DFT results

crystal; symmetry; system; functional; DOS within ~0.2 eV of EF [states/eV per atom]
YScPd; P-62m; (10-10) surface, 18.3 Å film; LDA (VWN); 1.274
HfTaGe; I4/mmm, tetragonal; (100) surface, 7.7 Å slab; PBEsol; 0.998
LaYBC2; I4mm, tetragonal; (100) surface, 9.4 Å slab; WC; 0.557
Zn4Ga5Al2; C2/m, monoclinic; (001) surface, 12.1 Å slab; PBEsol; 0.374